| compound | space group | method | result |
|---|---|---|---|
| Fe9(OH)27·5H2O | P1 | r2SCAN+U+rVV10 | magnetization allowing for noncollinear spins 0.00 T; energy of the FM state above the lowest magnetic order (collinear or noncollinear) 115 meV per magnetic atom |
| Mn$_{3}$Ni | P-4m2, No. 115 | DFT (r2SCAN) | magnetization allowing for noncollinear spins 0.00 T; energy of the FM state above the lowest magnetic order (collinear or noncollinear) 243 meV per magnetic atom |
| BiCr$_{2}$O$_{5}$ | P2$_{1}$2$_{1}$2$_{1}$, No. 19 | DFT (r2SCAN) | magnetization allowing for noncollinear spins 0.00 T; net magnetization per magnetic atom after relaxation of the spin directions 0.00 μB |
| LuCu$_{3}$CrTc$_{3}$O$_{12}$ | R-3, No. 148 | r2SCAN+U | magnetization allowing for noncollinear spins 0.20 T; energy of the FM state above the lowest magnetic order (collinear or noncollinear) 172 meV per magnetic atom |